First-principles data

r²SCANh predicts that TlSe-type TlInS2 (I4/mcm) has a total magnetic moment per atom of 0.00 μB/atom. r2SCAN predicts that ZnBeMn6C2 (Fm-3m, #225) has a formation energy of -0.05 eV/atom. r²SCAN, Reuss's bound at 300 K gives half-Heusler SnPtZr a Reuss bulk modulus K_R at room temperature (r2SCAN) of 142.2 GPa. r2SCAN gives Li2AgO2 (P-4m2) a volumetric mass density of 4.78 g/cm³, an energy relative to competing phases of 113 meV/atom, an E_coh of 3.57 eV/atom and a N(E_F) of 0.26 per eV per atom. r2SCAN predicts that PbHf5 (P-62m, #189) has a volumetric mass density of 13.58 g/cm³, an E_coh of 5.77 eV/atom and a N(E_F) of 0.93 per eV per atom. r2SCAN predicts that AuPt4ScGe (P4/mmm, #123) has a volume of 16.4 Å3/atom. DD-RSH-CAM with spin-orbit coupling predicts that Cd2Lu7Na7O16 (P222, #16) has a computed band-gap energy of 5.79 eV. r²SCAN+rVV10 gives Ta3Co2B3Te (C2/m) a formation energy of -0.53 eV/atom.